Calculated properties

[rigid-ion Morse (force field)] ZrTiO4 in P-421m, -1% uniaxial strain along [001]: energy relative to the unstrained cell = 1.483 meV/atom, uniaxial stress, positive in tension = -4.174 GPa
[PBEsol] In5As3S3 in Pmm2, no. 25, +1.2% equibiaxial strain in (010): energy relative to the unstrained cell = 1.643 meV/atom, mean in-plane stress, positive in tension = 0.884 GPa
[MACE-MPA-0 (machine-learned potential)] β-HgS in F-43m, -0.75% biaxial strain in the (001) plane: energy relative to the unstrained cell = 0.360 meV/atom, mean in-plane stress, positive in tension = -0.284 GPa
[PET-OMat-S (machine-learned potential)] W4IrPt3 in Fmm2, no. 42, under uniaxial strain of +1.6% in the [010] direction, other dimensions fixed: energy relative to the unstrained cell = 6.922 meV/atom, uniaxial stress, positive in tension = 8.837 GPa
[SevenNet-l3i5 (machine-learned potential)] Ca3Ag4In2 in C2/m, no. 12, uniaxial strain ∥ [100]: +1.2%: energy relative to the unstrained cell = 0.410 meV/atom, uniaxial stress, positive in tension = 0.434 GPa
[MACE-MPA-0+D3(BJ) (machine-learned potential)] AsSe in P21/c, +2% uniaxial strain along [010]: energy relative to the unstrained cell = 0.608 meV/atom, uniaxial stress, positive in tension = 0.260 GPa
[MACE-MPA-0 (machine-learned potential)] CrGeAl2 in I4/mmm, no. 139, [100]–[001] shear strain: +1.8%: energy relative to the unstrained cell = 1.014 meV/atom, shear stress = 1.266 GPa
[MACE-MPA-0 (machine-learned potential)] GdScSi in I4/mmm, no. 139, +1.5% equibiaxial strain in (001): energy relative to the unstrained cell = 4.600 meV/atom, mean in-plane stress, positive in tension = 2.089 GPa
[GFN1-xTB (tight binding)] MoPd8 in I4/mmm, no. 139, -1.5% equibiaxial strain in (001): energy relative to the unstrained cell = 2.906 meV/atom, mean in-plane stress, positive in tension = -2.115 GPa
[SevenNet-0 (machine-learned potential)] TaNb2Mo2W6 in Cm, -3% biaxial strain in the (100) plane: energy relative to the unstrained cell = 19.96 meV/atom, mean in-plane stress, positive in tension = -6.148 GPa
[optB86b-vdW] LiNbFeSn in F-43m, no. 216, -0.5% equibiaxial strain in (001): energy relative to the unstrained cell = 0.594 meV/atom, mean in-plane stress, positive in tension = -1.319 GPa
[r2SCAN] CaRuPb2O6 in R-3, +4.5% uniaxial strain along [1-100], other dimensions held (remark: doubtful): energy relative to the unstrained cell = 12.77 meV/atom
[PET-OMat-S (machine-learned potential)] LuVNO in P4/mmm, +4.5% biaxial strain in the (001) plane, other dimensions held: energy relative to the unstrained cell = 56.02 meV/atom, mean in-plane stress, positive in tension = 14.55 GPa
[PET-OMat-S (machine-learned potential)] Ge7C in Pmm2, no. 25, +3% equibiaxial strain in (010): energy relative to the unstrained cell = 17.11 meV/atom, mean in-plane stress, positive in tension = 4.179 GPa
[MACE-MPA-0 (machine-learned potential)] Sn5C4O in Immm, +3% biaxial strain in the (001) plane: energy relative to the unstrained cell = 21.91 meV/atom, mean in-plane stress, positive in tension = 8.134 GPa
[PET-OMat-S (machine-learned potential)] WMoS3Se, atomically thin sheet, uniaxial ΔL/L_0 = -2% along the in-plane direction orthogonal to a shortest lattice vector: energy relative to the unstrained cell = 4.349 meV/atom, uniaxial stress, positive in tension = -2.348 N/m
[r2SCAN] RbCl2 in I4/mmm, no. 139, +3% equibiaxial strain in (110): energy relative to the unstrained cell = 4.402 meV/atom, mean in-plane stress, positive in tension = 0.608 GPa
[SevenNet-0 (machine-learned potential)] Zr6N in P-31m, no. 162, under uniaxial strain of +1% in the [11-20] direction, other dimensions fixed: energy relative to the unstrained cell = 0.620 meV/atom, uniaxial stress, positive in tension = 0.938 GPa
[rev-vdW-DF2] As2Se3 in C2/m, no. 12, uniaxial strain ∥ [010]: +1%: energy relative to the unstrained cell = 0.596 meV/atom, uniaxial stress, positive in tension = 0.823 GPa
[PBEsol] BaSrLaTaO6 in Cm, +3% uniaxial strain along [001], other dimensions held: energy relative to the unstrained cell = 9.376 meV/atom, uniaxial stress, positive in tension = 6.604 GPa
[MS1] CoPt3Al12 in P4/mmm, no. 123, -1.5% equibiaxial strain in (001) (remark: doubtful): energy relative to the unstrained cell = 5.975 meV/atom
[PET-OMat-S (machine-learned potential)] Ti2WSn in Cmcm, no. 63, [010]–[001] shear strain: +0.75%: energy relative to the unstrained cell = 0.166 meV/atom, shear stress = 0.408 GPa
[r2SCAN] HgCr2O4 in I4_1/amd, no. 141, -3% equibiaxial strain in (100) (remark: doubtful): energy relative to the unstrained cell = 15.93 meV/atom
[MEAM (force field)] VPt3 in Pm-3m, +2% biaxial strain in the (001) plane: energy relative to the unstrained cell = 11.40 meV/atom, mean in-plane stress, positive in tension = 7.537 GPa
[PBEsol] Sc2VAsO8 in Amm2, no. 38, +2.25% equibiaxial strain in (001) (remark: doubtful: two programs disagree under PBEsol): energy relative to the unstrained cell = 6.799 meV/atom
[MACE-MPA-0 (machine-learned potential)] Fe2Pt7 in P-31m, +1.5% uniaxial strain along [0001], other dimensions held: energy relative to the unstrained cell = 3.841 meV/atom, uniaxial stress, positive in tension = 5.315 GPa
[rVV10] ZrPtS4 in P2/m, no. 10, uniaxial strain ∥ [001]: -0.5%: energy relative to the unstrained cell = 0.134 meV/atom, uniaxial stress, positive in tension = -0.412 GPa
[r2SCAN] Ga3Al3As2Sb4 in P3m1, -2.4% biaxial strain in the (10-10) plane: energy relative to the unstrained cell = 12.51 meV/atom, mean in-plane stress, positive in tension = -3.180 GPa
[rev-vdW-DF2] SnPbSeTe in P4/nmm, no. 129, ε_biax = +1.5% in the (001) plane, all other strains zero (remark: doubtful): energy relative to the unstrained cell = 5.191 meV/atom
[r2SCAN] Ga4NP3 in P3m1, no. 156, uniaxial strain ∥ [1-100]: -1%: energy relative to the unstrained cell = 0.740 meV/atom, uniaxial stress, positive in tension = -1.404 GPa
[vdW-DF3-opt2] Al2InGa5As7Sb in Pm, no. 6, uniaxial strain ∥ [001]: +1%: energy relative to the unstrained cell = 0.705 meV/atom, uniaxial stress, positive in tension = 1.029 GPa
[SevenNet-l3i5 (machine-learned potential)] In2Ga2P3As in Pm, +0.75% biaxial strain in the (001) plane: energy relative to the unstrained cell = 1.009 meV/atom, mean in-plane stress, positive in tension = 0.884 GPa